TiV(PO4)2 (space group P1, #1) by r2SCAN+U -> magnetic polarization J 0.079 T
Cu4CrTe4 (space group I-42m, #121) by r²SCAN -> magnetic polarization J 0.14 T, spin polarization P at the Fermi energy 34 %